Calculated properties

Calculations on Ti4NbMo3C4 (space group R3m, rhombohedral) with r²SCAN yield an a-axis lattice constant of 5.990 Å and a lattice parameter c of 14.95 Å.

Calculations on N substituting for O in VOF (space group Pnma) (1 in 8) with HSE06 yield an a-axis lattice constant of 7.065 Å, a b of 3.240 Å, a lattice parameter c of 5.174 Å, an average nearest-neighbor distance at the 4-coordinate dopant site of 2.009 Å and a relative change in volume per atom of 0.149 %.

Experiment gives MgTe (wurtzite, P63mc) a density of 3.85 g/cm³. With HSE06+D3, we obtain for MgTe (space group R-3m) an a-axis lattice constant of 4.614 Å, a lattice parameter c of 21.43 Å, a calculated density of 3.830 g cm⁻³, a mean nearest-neighbour distance of 2.777 Å and a mean interlayer distance of 7.143 Å.

Calculations on an As substitutional on O (next to 1 Ru) in K2NiF4-type Sr2RuO4 (substituted fraction x = 1/20) with r²SCAN yield an a-axis lattice constant of 3.878 Å, a lattice parameter c of 13.14 Å, an average distance from the dopant site to its nearest neighbor of 2.337 Å and a relative change in volume per atom of 4.125 %.

With r²SCAN, we obtain for In2GeO (space group Fdd2, orthorhombic) an a-axis lattice constant of 7.760 Å, a b of 7.764 Å, a lattice parameter c of 11.57 Å, a calculated density of 6.068 g cm⁻³, a mean nearest-neighbour distance of 2.348 Å and a mean Ge–neighbor distance (4 nearest neighbors) of 2.602 Å.

With r²SCAN, we obtain for a C substitutional on N (site 3 of 4) in B7N4P3 (space group Imm2, orthorhombic) (12.5% C doping) an a-axis lattice constant of 2.816 Å, a b of 2.854 Å, a lattice parameter c of 28.64 Å, an average nearest-neighbor distance at the 4-coordinate dopant site of 1.653 Å and a relative change in volume per atom of 0.230 %.

With r²SCAN, we obtain for a Cd substitutional on Al in Ta4AlC3 MAX phase (16.7% Cd doping) an a-axis lattice constant of 3.125 Å, a lattice parameter c of 24.32 Å, an average nearest-neighbor distance at the 12-coordinate dopant site of 3.035 Å and a relative change in volume per atom of 0.642 %.

Calculations on OsOBr2 (space group Immm, orthorhombic) with r2SCAN+D3(BJ) yield an a-axis lattice constant of 3.771 Å, a b of 3.714 Å, a lattice parameter c of 11.97 Å, a calculated density of 7.252 g cm⁻³, a mean nearest-neighbour distance of 2.197 Å and a mean Br–neighbor distance (2 nearest neighbors) of 2.536 Å.

Calculations on Zn substituting for In in In2CuMnS4 (space group I-42m) (1 in 8) with r²SCAN yield an a-axis lattice constant of 5.675 Å, a lattice parameter c of 11.20 Å, an average nearest-neighbor distance at the 4-coordinate dopant site of 2.369 Å and a relative change in volume per atom of -1.790 %.

Calculations on a P substitutional on O (6-fold site) in Ba2SrRuO6 (space group I4/m, tetragonal) (substituted fraction x = 1/24) with r²SCAN (remark: not the ground state) yield an a-axis lattice constant of 5.992 Å, a lattice parameter c of 8.929 Å, an average distance from the dopant site to its nearest neighbor of 2.227 Å and a relative change in volume per atom of 3.301 %.

With r²SCAN, we obtain for SrAu2Al2 (space group P4/nmm, tetragonal) an a-axis lattice constant of 4.474 Å, a lattice parameter c of 10.60 Å, a calculated density of 8.379 g cm⁻³, a mean nearest-neighbour distance of 2.768 Å and a minimum interatomic distance of 2.600 Å.

With r²SCAN, we obtain for an In substitutional on Pb in LaPdPb (space group P31m, trigonal) (substituted fraction x = 1/9) an a-axis lattice constant of 7.833 Å, a lattice parameter c of 4.214 Å, an average nearest-neighbor distance at the 4-coordinate dopant site of 2.891 Å and a relative change in volume per atom of -0.513 %.

Calculations on Pt4NiCuAl9 (space group Cm) with r²SCAN yield an a-axis lattice constant of 7.136 Å, a b of 4.120 Å and a lattice parameter c of 17.13 Å.

With r²SCAN, we obtain for substitutional Ni in Ru (space group Fm-3m, cubic) (substituted fraction x = 1/27) an a-axis lattice constant of 3.776 Å, an average nearest-neighbor distance at the 12-coordinate dopant site of 2.676 Å and a relative change in volume per atom of -0.688 %.

With r²SCAN, we obtain for Ta7Ge (space group Fmmm, orthorhombic) an a-axis lattice constant of 6.577 Å, a b of 6.581 Å, a lattice parameter c of 13.15 Å, a calculated density of 15.63 g cm⁻³, a mean nearest-neighbour distance of 2.826 Å and a mean Ge–neighbor distance (8 nearest neighbors) of 2.856 Å.

Calculations on YMnGe (space group P4/nmm, tetragonal) with PBEsol yield an a-axis lattice constant of 3.924 Å, a lattice parameter c of 7.130 Å, a calculated density of 6.550 g cm⁻³, a mean nearest-neighbour distance of 2.621 Å and a minimum interatomic distance of 2.482 Å.

Calculations on a Pb substitutional on Ni in V3Ni (space group Pm-3n, cubic) (substituted fraction x = 1/8) with r²SCAN yield an a-axis lattice constant of 4.685 Å, an average nearest-neighbor distance at the 12-coordinate dopant site of 2.730 Å and a relative change in volume per atom of 3.263 %.

With r²SCAN, we obtain for Sr substituting for La in LaCo4B4 (space group P42/n) (1 in 4) an a-axis lattice constant of 7.079 Å, a lattice parameter c of 3.765 Å, an average nearest-neighbor distance at the 16-coordinate dopant site of 2.903 Å and a relative change in volume per atom of -0.327 %.

With HSE06, we obtain for TiGeO4 (space group C2/m, monoclinic) an a-axis lattice constant of 10.04 Å, a b of 3.752 Å, a lattice parameter c of 7.435 Å, a calculated density of 4.718 g cm⁻³, a mean nearest-neighbour distance of 1.890 Å and a cell angle beta (conventional cell) of 111.9 degrees.

Calculations on a Pt substitutional on Rh (next to 8 Al and 6 Ni) in RhNiAl2 (space group P4/mmm, tetragonal) (8.33% Pt doping) with r²SCAN yield an a-axis lattice constant of 4.066 Å, a lattice parameter c of 9.191 Å, an average nearest-neighbor distance at the 14-coordinate dopant site of 2.728 Å and a relative change in volume per atom of 0.349 %.

With r²SCAN, we obtain for a Sn substitutional on Nb in δ′-NbN (space group P63/mmc, hexagonal) (substituted fraction x = 1/18) an a-axis lattice constant of 2.979 Å, a lattice parameter c of 5.631 Å, an average nearest-neighbor distance at the 6-coordinate dopant site of 2.362 Å and a relative change in volume per atom of 1.513 %.

Calculations on a Na substitutional on Sn in LiNbO3-type ZnSnO3 (12.5% Na doping) with r²SCAN yield an a-axis lattice constant of 5.266 Å, a lattice parameter c of 14.10 Å, an average nearest-neighbor distance at the 6-coordinate dopant site of 2.264 Å and a relative change in volume per atom of 0.400 %.

With r²SCAN, we obtain for an Ag substitutional on Cu (site 2 of 3) in TiCu3Zn4 (space group P4/mmm, tetragonal) (substituted fraction x = 1/12) an a-axis lattice constant of 3.987 Å, a lattice parameter c of 6.744 Å, an average nearest-neighbor distance at the 12-coordinate dopant site of 2.785 Å and a relative change in volume per atom of 1.422 %.

With r²SCAN, we obtain for Y6AsSe5 (space group C2/m, monoclinic) an a-axis lattice constant of 7.071 Å, a b of 12.24 Å and a lattice parameter c of 7.077 Å.

With r²SCAN, we obtain for a vanadium substitutional on Nb in TaNb2W4Mo (space group Pmmm, orthorhombic) (substituted fraction x = 1/8) an a-axis lattice constant of 4.517 Å, a b of 4.531 Å, a lattice parameter c of 6.403 Å, an average nearest-neighbor distance at the 8-coordinate dopant site of 2.742 Å and a relative change in volume per atom of -0.805 %.

Calculations on a Ru substitutional on Co (site 2 of 2) in Hf3Zr3Co4Si6 (space group Amm2, orthorhombic) (substituted fraction x = 1/12) with r²SCAN yield an a-axis lattice constant of 12.82 Å, a b of 3.824 Å, a lattice parameter c of 9.990 Å, an average nearest-neighbor distance at the 4-coordinate dopant site of 2.385 Å and a relative change in volume per atom of 0.718 %.

Calculations on a Zn substitutional on Al in ZrAuAl2 (space group P4/mmm, tetragonal) (substituted fraction x = 1/16) with r²SCAN yield an a-axis lattice constant of 4.174 Å, a lattice parameter c of 3.989 Å, an average nearest-neighbor distance at the 12-coordinate dopant site of 2.906 Å and a relative change in volume per atom of -0.075 %.

Calculations on Sr3Mg2In9 (space group C2/m) with r²SCAN yield an a-axis lattice constant of 15.23 Å, a b of 11.02 Å and a lattice parameter c of 4.846 Å.

Calculations on a Pb substitutional on Zr (14-fold site) in Zr3AlN (space group Cmcm, orthorhombic) (8.33% Pb doping) with r²SCAN yield an a-axis lattice constant of 3.292 Å, a b of 11.65 Å, a lattice parameter c of 9.220 Å, an average nearest-neighbor distance at the 2-coordinate dopant site of 2.593 Å and a relative change in volume per atom of 1.059 %.

Calculations on Yb5Sn3 (space group I4/mcm, tetragonal) with r²SCAN yield an a-axis lattice constant of 7.988 Å and a lattice parameter c of 14.81 Å.

Calculations on a Ga substitutional on Pt in Pt2Al3 (space group P-3m1, trigonal) (substituted fraction x = 1/18) with r²SCAN yield an a-axis lattice constant of 4.232 Å, a lattice parameter c of 5.169 Å, an average nearest-neighbor distance at the 11-coordinate dopant site of 2.762 Å and a relative change in volume per atom of 0.592 %.

With r²SCAN, we obtain for Mn3Ni2 (space group P4/mmm) an a-axis lattice constant of 2.905 Å, a lattice parameter c of 15.32 Å, a calculated density of 7.250 g cm⁻³, a mean nearest-neighbour distance of 2.543 Å and a minimum interatomic distance of 2.516 Å.